According to optB88-vdW on rev-vdW-DF2 geometries, an ordered monolayer of the carboxylic acid C7H6O2 (R-COOH → RCOO* + ½ H2, R = phenyl) on bare Pt(111) substrate (molecular coverage 5 nm⁻², 2 per periodic cell) (remark: this kind of calculation missed its lab check; such changes were mostly too negative; noisy by about 0.05 eV) has a change in work function on coating of -2.29 eV.
At the r²SCAN+rVV10 level, the band of the Mo-O stretch of O bonded to Mo (one mode per cell) at the reacting site after the step MoO2Cl* → MoO2* + Cl* (earlier: MoO2Cl2 dissociates at its bond to Cl) on bare Ge(100), with buckled dimers (p(2×2)) (1.3 nm² cell) (remark: the product may have lower forms) shows a mean length of the stretching bonds of 1.690 Å and a Cartesian force constant between the bond's two atoms (along the bond) of 44.5 eV/Å².